First-principles data

Compound; Symmetry; Method; Atomic volume [Å³ per atom]
monoclinic BiCa4AsI2; #10; r²SCAN+rVV10; 33
orthorhombic RuAsP; #31; r2SCAN; 16
monoclinic BiCeNa2Se4; #10; r²SCAN+rVV10; 27
hexagonal Ru6LaGe3Si; #187; r2SCAN; 16
orthorhombic Pd4Ca3As4; #47; r2SCAN; 20
monoclinic BaOsP2O8; #12; r2SCAN; 14
hexagonal AlMg5; #189; r2SCAN; 21
monoclinic Ag4MgSc; #12; r2SCAN; 18